transition-state theory on HSE06-D3(BJ)//r2SCAN+rVV10 with a CCSD(T) cluster correction predicts that the etch step (*Si)(*SiH)SiF2 + HF(g) + NH3(g) → (*Si)SiF3 + *SiH2 + NH3(g) (HF breaking the Si-Si chain bond, with NH3 as the proton's relay; once the site has reacted with 1 HF) on Si(110), with one H on each top Si atom (1.25 nm² cell) (remark: r2SCAN+rVV10 missed its lab check on barriers) has a log10 of the rate constant of crossing the barrier in s⁻¹ (from an intermediate, 25 °C) of 1.5, a log10 of the rate constant of crossing the barrier in s⁻¹ (from an intermediate, 250 °C) of 6.6 and a log10 of the rate constant of crossing the barrier in s⁻¹ (from an intermediate, 600 °C) of 9.4.
transition-state theory on HSE06-D3(BJ)//r2SCAN+rVV10 predicts that the reaction Si3H8(g) + H* → Si2H5* + SiH4(g) (exchange with a surface group; the molecule's Si atom gives one of its own H atoms to the leaving group, and takes the surface's) at a surface Ge atom next to Si on hydrogen-passivated silicon (001) surface with 2×1 periodicity (surface supercell of 2.36 nm²) (remark: not checked against measurements) has a log10 of the rate constant of crossing the barrier in s⁻¹ (from the adsorbed state, 800 °C) of 4.6 and a log10 of the rate constant of crossing the barrier in s⁻¹ (from the adsorbed state, 1000 °C) of 6.0.